DFT results

Compound, Space group, System, Method, Result
In2Al, "C2/c, no. 15", "Ga replacing Al (Ga_Al), 1 in every 8 substituted", hybrid DFT (HSE06), substitution energy E_sub -0.2 eV
Ag4GeSb3, "Pm-3m, no. 221", -, PET-OMat-S (machine-learned potential), volume per atom 23 Å3/atom
CoCu3Ni, "Cm, no. 8", -, DFT (PBEsol), theoretical E_g 0.0 eV
GaAl2B2N5, Imm2, -, MACE-MPA-0 (machine-learned potential), E_form -0.9 eV/atom
SrCaAuSi3, "Fmmm, no. 69", "Ag replacing Au (Ag_Au), 1 in every 4 substituted", r²SCAN+SOC, density of electronic states g(E) within roughly 0.4 eV on either side of the Fermi level 0.192 states/eV per atom
Pb2Ti4O9ClF, "Cm, no. 8", -, DFT (LDA), E_form -3.0 eV/atom
Hf2SnGeO8, "Pmmm, no. 47", "F replacing O (F_O) (next to 1 Hf and 2 Sn), 1 in every 24 substituted", mTASK, theoretical largest energy gap near the Fermi level 3.154 eV; theoretical HOMO-LUMO energy gap ΔE_HL 0.000 eV
D022 NbAl3, -, "Be replacing Al (Be_Al) (site 2 of 2), 1 in every 27 substituted", HSEsol, density of electronic states g(E) within roughly 0.4 eV on either side of the Fermi level 0.173 states/eV per atom